DFT results

Formula, Space group, System, Theory, Remark, E_surf [J m⁻²]
La₄AgO₇, C2/m, (100) face, r²SCAN, -, 0.96
Mg₂Mn₃O₈, P6₃mc, (10-10) face, r2SCAN+U, -, 1.57
B1 LaTe, -, (100) face, r2SCAN+rVV10, -, 0.57
Cr₃AlB₄, Pmmm, (103) face, r²SCAN, -, 2.07
cubic CdIn₂S₄, -, (311) face, r2SCAN+rVV10, may be polar, 0.83
Li₄Pd₃Ga, R-3m, (31-42) face, r²SCAN, -, 1.03
Sr2FeTaO6, P21/c, (10-1) surface, r²SCAN, -, 1.32
Ti₃AlN, Cmcm, (001) face, LDA, -, 2.31
Ge2AsS2, C2/m, (101) surface, r2SCAN+D4, perhaps lowered by a distortion, 0.14
Cu₅Al, P-62m, (0001) face, r²SCAN, -, 1.52
Ta11V4, P42/mnm, (310) surface, r²SCAN, -, 2.84
ScRhO3, P21/c, (001) surface, r²SCAN, -, 2.07
Cu₂ZnIn₂S₅, C222₁, (041) face, r²SCAN, -, 0.55
CsAu₃Si₂, Pmmn, (011) face, r²SCAN, -, 0.54
LiNi₂Ga, I4/mmm, "(100) face, treated as non-magnetic", r²SCAN, -, 1.56
TlSbP2Se6, P21, (100) surface, r2SCAN+rVV10, -, 0.27
Ta2Cr3Si, P63/mmc, "(20-21) surface, no spin", r²SCAN, -, 3.41
Nb₂Ni₃Ga, P6₃/mmc, (11-21) face, r²SCAN, -, 2.45
InGaTe₃, Cc, (021) face, r²SCAN, -, 0.34
NaGe₃SbTe₅, Cm, (010) face, r2SCAN+rVV10, -, 0.47
Tl2Cu2GeTe4, Ibam, (110) surface, r²SCAN, -, 0.17
MgHf₂Pt₂, P4/mbm, (310) face, r²SCAN, -, 1.78
La₃GaSe₆, Cmc2₁, (021) face, r²SCAN, -, 0.47
MgCdSi₂P₄, I-4, (100) face, r²SCAN, -, 1.13
V₂Cr₃Si₃, Ibam, (031) face, r²SCAN, -, 2.24
CuIn₃P₂S₂, P-4m2, (001) face, r²SCAN, -, 0.28
MgZn₇In₈P₈S₈, P1, (111) face, r²SCAN, -, 0.70
CuPt₂S₄, P2/m, (10-1) face, r²SCAN, -, 0.79
Zr₆Ru₇Ga₁₆, Fm-3m, (111) face, r²SCAN, -, 1.62
Bi₁₃O₂₀, I23, (211) face, r²SCAN, -, 0.46
RbYSe₂, R-3m, (0001) face, r2SCAN+rVV10, may be polar, 1.23
LuGe₂, Cmcm, (010) face, r²SCAN, -, 1.07